DFT results

Formula; Symmetry; System; Theory; Remark; Result; expt.
Ga7AlP3As5; Cm; +1.5% uniaxial strain along [001]; PBE; -; volume 23 Å³ per atom; -
zinc-blende CdS; F-43m; -; r2SCAN; -; bulk modulus 61 GPa; CdS (P63mc): bulk modulus = 62 GPa
HfN₃V₂; No. 139; -; PBEsol; -; density of states within about 0.2 eV of the Fermi level 0.611 states/eV per atom; -
NbV; No. 221; -; PBE; doubtful; net magnetic moment 0.2 μB per atom; -
FeInO₃; No. 167; lattice parameters set to InAlO₃ values; LDA; -; "density of states within about 0.2 eV of the Fermi level 0.626 states/eV per atom; spin polarisation near the Fermi level -44.96 %; largest spin moment on one atom 1.655 μB"; -
C₂TaV; No. 166; -; PBE; -; volume 10 Å³ per atom; -
β-N₄Si₃; -; -; PBE; -; calculated band gap 4.2 eV; N4Si3 (amorphous): band gap = 5.0 eV (stoichiometric)
hcp Lu; -; at a pressure of 2 GPa; PBEsol; -; "lattice constant a 3.407 Å; lattice constant c 5.294 Å; density 10.92 g/cm³; mean distance to the nearest neighbour 3.298 Å; shortest distance from Lu to its first shell of neighbours 3.298 Å; longest distance from Lu to its first shell of neighbours 3.407 Å"; Lu (P63/mmc) at ambient pressure: a = 3.505, c = 5.549 Å, density = 9.7 g/cm³ (293 K)